{"formula": "monoclinic CaMgLa₄Se₆", "sg": "P2/m", "xc": "PET-OMat-S (machine-learned potential)", "Debye temperature derived from elastic moduli [K]": 248.8}
{"formula": "SrPdNiGa5", "sg": "Imm2", "xc": "PBEsol", "Debye temperature derived from elastic moduli [K]": 312.1}
{"formula": "orthorhombic Zr₄N", "sg": "Cmce", "xc": "PBEsol", "Debye temperature derived from elastic moduli [K]": 372.8}
{"formula": "Pd6CuZn2", "sg": "Fmmm", "xc": "PBEsol", "Debye temperature derived from elastic moduli [K]": 318.3}
{"formula": "orthorhombic V₁₁Mo", "sg": "Immm", "xc": "PBEsol", "Debye temperature derived from elastic moduli [K]": 365.2}
{"formula": "orthorhombic Ca₃Zn₁₁", "sg": "Immm", "xc": "PBEsol", "Debye temperature derived from elastic moduli [K]": 306.1}
{"formula": "monoclinic Nb₅Cu", "sg": "P2/m", "xc": "r2SCAN", "Debye temperature derived from elastic moduli [K]": 309.5}
{"formula": "monoclinic SrZnSn₂", "sg": "P2₁/m", "xc": "WC", "Debye temperature derived from elastic moduli [K]": 219.4}
{"formula": "orthorhombic Ti₂AgAu₃", "sg": "Imma", "xc": "PET-OMat-S (machine-learned potential)", "Debye temperature derived from elastic moduli [K]": 225.1}
{"formula": "orthorhombic VSnO₄", "sg": "Cmmm", "xc": "HISS", "Debye temperature derived from elastic moduli [K]": 706.3}
{"formula": "monoclinic TiRuO₃", "sg": "P2₁/m", "xc": "PBEsol", "Debye temperature derived from elastic moduli [K]": 475.4}
{"formula": "Ba2GeO4", "sg": "P21/m", "xc": "MACE-MPA-0 (machine-learned potential)", "Debye temperature derived from elastic moduli [K]": 215.3}
{"formula": "RbNaMgCdBi2", "sg": "Pmm2", "xc": "PET-MAD-S 1.6 (machine-learned potential)", "Debye temperature derived from elastic moduli [K]": 148.5}
{"formula": "Sc3AsTe2", "sg": "C2/c", "xc": "PBEsol", "Debye temperature derived from elastic moduli [K]": 318.9}
{"formula": "Rb2SSe2", "sg": "Cmc21", "xc": "r2SCAN", "Debye temperature derived from elastic moduli [K]": 149.6}
{"formula": "monoclinic Cr₃MnO₈", "sg": "Cm", "xc": "PBEsol", "Debye temperature derived from elastic moduli [K]": 617.9}
{"formula": "tetragonal SiGe₄C₃", "sg": "I4̄2m", "xc": "PET-OMAD-S+D3(BJ) (machine-learned potential)", "Debye temperature derived from elastic moduli [K]": 608.9}
{"formula": "cubic VMnRuCo", "sg": "F4̄3m", "xc": "PBEsol", "Debye temperature derived from elastic moduli [K]": 460.0}
{"formula": "monoclinic Sc₃SiSe₂", "sg": "C2/c", "xc": "PBEsol", "Debye temperature derived from elastic moduli [K]": 431.2}
{"formula": "YAl2InN4", "sg": "P2/m", "xc": "PET-OMat-S+D3(BJ) (machine-learned potential)", "Debye temperature derived from elastic moduli [K]": 682.1}
{"formula": "orthorhombic YScAl₂O₆", "sg": "Pmn2₁", "xc": "HSE06", "Debye temperature derived from elastic moduli [K]": 791.1}
{"formula": "orthorhombic Hf₃Pt₂PdZnIn₂", "sg": "Amm2", "xc": "PBEsol", "Debye temperature derived from elastic moduli [K]": 290.6}
{"formula": "CoCu3Sn6", "sg": "P21/c", "xc": "PBEsol", "Debye temperature derived from elastic moduli [K]": 222.0}
{"formula": "tetragonal Cs₅AgBr₄", "sg": "I4/mmm", "xc": "PBEsol", "Debye temperature derived from elastic moduli [K]": 106.2}